- AuBiNF (space group P3m1): vdW-DF-cx density of states N(E) averaged over approximately EF ± 0.2 eV 0.430 states/eV per atom, mean Fermi speed 5.759 10⁵ m/s
- L12 Pt₃Ga: PBE+rVV10L density of states N(E) averaged over approximately EF ± 0.2 eV 0.667 states/eV per atom, mean Fermi speed 3.418 10⁵ m/s
- CrSeTe (space group P3m1), +0.75% shear, axes [0001] and [11-20]: PBEsol density of states N(E) averaged over approximately EF ± 0.2 eV 0.521 states/eV per atom, mean Fermi speed 4.372 10⁵ m/s, spin polarization ratio near the Fermi energy 55.35 %, maximum local spin moment 2.460 Bohr magnetons
- tin antimonide (SnSb) (space group P6/mmm): r2SCAN+rVV10 density of states N(E) averaged over approximately EF ± 0.2 eV 0.485 states/eV per atom, mean Fermi speed 14.12 10⁵ m/s
- NbTa₂C₃ (space group P-62m), under 10 GPa pressure: WC density of states N(E) averaged over approximately EF ± 0.2 eV 0.799 states/eV per atom
- LiNbSO (space group Pmm2), -2.4% uniaxial strain along [100]: r2SCAN density of states N(E) averaged over approximately EF ± 0.2 eV 0.279 states/eV per atom, mean Fermi speed 2.885 10⁵ m/s
- cubic perovskite SrCoO3 (space group Pm-3m), +2% biaxial strain in the (111) plane: PBEsol+U density of states N(E) averaged over approximately EF ± 0.2 eV 0.581 states/eV per atom, spin polarization ratio near the Fermi energy -61.29 %, maximum local spin moment 2.519 Bohr magnetons; vs experimental value: SrCoO3 (cubic perovskite, Pm-3m): ordered moment 2.5 μB (single crystal, for Co, high-pressure synthesis)
- BaScAg₂Sb₄ (space group P4mm): PBEsol density of states N(E) averaged over approximately EF ± 0.2 eV 0.562 states/eV per atom
- BiSb₃Se₂Te₄ (space group Imm2), under 0.5 GPa pressure: LDA density of states N(E) averaged over approximately EF ± 0.2 eV 0.582 states/eV per atom
- NbMoSe2Te2 (space group P-6m2): PBE+rVV10L density of states N(E) averaged over approximately EF ± 0.2 eV 0.786 states/eV per atom
- ScZrCo2In (space group Cmmm), at 7.5 GPa: PBE density of states N(E) averaged over approximately EF ± 0.2 eV 1.004 states/eV per atom
- Pt₃PdGeSi₃ (space group Pm): r2SCAN+rVV10 density of states N(E) averaged over approximately EF ± 0.2 eV 0.248 states/eV per atom
- ZrAl (space group P4/mmm), -0.8% uniaxial strain along [001]: PBEsol density of states N(E) averaged over approximately EF ± 0.2 eV 0.749 states/eV per atom, mean Fermi speed 4.886 10⁵ m/s, energy difference ΔE with respect to the unstrained lattice 0.429 meV atom⁻¹, longitudinal stress in uniaxial tension (+) or compression (−) -0.919 GPa
- SnVGe₂ (space group P-4m2), cell parameters taken from SnSiGe₂: PBEsol density of states N(E) averaged over approximately EF ± 0.2 eV 0.731 states/eV per atom, mean Fermi speed 2.390 10⁵ m/s, spin polarization ratio near the Fermi energy 73.08 %, maximum local spin moment 0.885 Bohr magnetons
- Ca₃Hf₃Al₂C₂ (space group P-4m2), +1% [110] uniaxial strain: PBE density of states N(E) averaged over approximately EF ± 0.2 eV 0.344 states/eV per atom, energy difference ΔE with respect to the unstrained lattice 1.004 meV atom⁻¹, longitudinal stress in uniaxial tension (+) or compression (−) 1.591 GPa
- B1 zirconium nitride: PBEsol density of states N(E) averaged over approximately EF ± 0.2 eV 0.334 states/eV per atom, mean Fermi speed 10.20 10⁵ m/s
- Ba₂ZrNbO₆ (space group Fm-3m): PBE density of states N(E) averaged over approximately EF ± 0.2 eV 0.217 states/eV per atom
- W₅Nb (space group Cmmm): PBE density of states N(E) averaged over approximately EF ± 0.2 eV 0.430 states/eV per atom, Voigt–Reuss–Hill shear modulus 132.0 GPa, E_VRH 342.3 GPa
- Pb₂ZrNbO₆ (space group P4/mmm): WC density of states N(E) averaged over approximately EF ± 0.2 eV 0.326 states/eV per atom
- Sc₄CdSnC₂ (space group P-6m2): TPSS density of states N(E) averaged over approximately EF ± 0.2 eV 0.650 states/eV per atom
- CoNi3B2 (space group Fmm2), -0.75% biaxial strain in the (001) plane: LDA density of states N(E) averaged over approximately EF ± 0.2 eV 0.787 states/eV per atom, spin polarization ratio near the Fermi energy -12.81 %, maximum local spin moment 0.396 Bohr magnetons
- NbWSi₄ (space group C2/m): LDA density of states N(E) averaged over approximately EF ± 0.2 eV 0.255 states/eV per atom
- MnCoPd₂ (space group Pmmm), +1% [001] uniaxial strain: WC density of states N(E) averaged over approximately EF ± 0.2 eV 0.865 states/eV per atom, mean Fermi speed 2.973 10⁵ m/s, spin polarization ratio near the Fermi energy -63.63 %, maximum local spin moment 3.762 Bohr magnetons
- ordered Sn₀.₃₇₅Ge₀.₆₂₅ (space group P3m1), +1.5% [11-20] uniaxial strain: PBEsol density of states N(E) averaged over approximately EF ± 0.2 eV 0.154 states/eV per atom, energy difference ΔE with respect to the unstrained lattice 1.021 meV atom⁻¹, longitudinal stress in uniaxial tension (+) or compression (−) 0.943 GPa